We ran DD-PBE0 on HSE06 geometries on the selenium–oxygen complex (Se_Si–Oᵢ) in Si-I (net charge +1, electron spin 1/2, roughly Cs local symmetry) (remark: probably depends on the cell's size) and found that its net spin on all the O atoms is 0.01 electrons, its net spin on all the Se atoms is 0.03 electrons and its net spin on all the Si atoms is 0.96 electrons.

When the titanium–oxygen complex (Ti_Zr–Oᵢ) in m-ZrO₂ (spin-1/2 center with charge +1 and roughly C1 symmetry) is calculated with PBEsol on HSE06 geometries, the net spin on all the O atoms is 1.02 electrons, the net spin on all the Ti atoms is -0.01 electrons and the net spin on all the Zr atoms is -0.01 electrons.

We ran PBEsol on HSE06 geometries on Rh on Ti's site in tetragonal SrTiO3 (I4/mcm) (charge +1, spin 1, about C1 symmetry) (remark: some of the distortion may be the host's own) and found that its net spin on all the O atoms is 1.01 electrons, its net spin on all the Rh atoms is 0.96 electrons, its net spin on all the Sr atoms is 0.02 electrons and its net spin on all the Ti atoms is 0.00 electrons.

When the yttrium–yttrium complex (Y_Ti–Y_Ti) in anatase (TiO₂) (spin-1/2 center with charge -1 and roughly C1 symmetry) is calculated with HSE06 hybrid DFT, the net spin on all the O atoms is 1.04 electrons, the net spin on all the Ti atoms is -0.04 electrons and the net spin on all the Y atoms is 0.00 electrons.

When Ru on Sn's site in rutile SnO2 (P42/mnm) (charge +1, spin 3/2, about D2h symmetry) is calculated with PBEsol on HSE06 geometries, the net spin on all the O atoms is 1.05 electrons, the net spin on all the Ru atoms is 1.89 electrons and the net spin on all the Sn atoms is 0.06 electrons.